Task: estimate the GGA-PBEsol result for RuNi3Si8 in Cmmm (-0.5% biaxial strain in the (001) plane).
Answer: d_max from Ru to its first coordination shell 2.390 Å and perpendicular strain ε_⊥ along the (001) normal 0.490 %

Q: What does GGA-PBEsol give for tetragonal TiPbO3?
A: The lowest ω_opt(Γ) (< 0 if imaginary) is 89.51 cm⁻¹, the mean clamped-ion dielectric constant is 7.184, the isotropically averaged refractive index n(λ → ∞) is 2.680 and the Δn (n_e − n_o) is -0.111.
In the lab, it shows an electronic permittivity of 7 (300 K) and a refractive index of 2.75 (tetragonal, at 589 nm).

Q: What does PBE+U give for monoclinic VNa2Cs2O4 in C2/m?
A: The magnetic moment per atom is 0.11 μ_B/atom.

Q: What does PBE+U give for monoclinic CoLi2F5 in C2/c?
A: The calculated E_g sampled on the k-grid (possibly larger than the full-zone gap, set to 0 when less than 0.1 eV) is 2.14 eV.